Simulation summary

amorphous In-Ga-O with In:Ga = 1:5, Ga atom (bonded to 5 O; 3.03 Å from the defect) at interstitial H (charge -1; as H on metal; nearest metals In at 1.8 Å, Ga at 2.5 Å, Ga at 2.7 Å, Ga at 2.9 Å and Ga at 3.0 Å) / LAK on r2SCAN geometries (remark: such values missed their lab check; a learned potential made the glass; usually not the lowest form at this charge) / quadrupole interaction constant C_Q of the ⁷¹Ga nucleus -17.3 MHz
amorphous Ga$_2$O$_3$, Ga atom (bonded to 4 O; 3.20 Å from the defect) at an O vacancy (charge +2; the missing O was bonded to 3 Ga; nearest metals Ga at 1.9 Å, Ga at 2.2 Å, Ga at 2.9 Å, Ga at 3.0 Å and Ga at 3.2 Å) / HSE06 on r2SCAN geometries (remark: such values missed their lab check; a learned potential made the glass; includes a lasting rearrangement of the glass) / quadrupole interaction constant C_Q of the ⁷¹Ga nucleus 21.2 MHz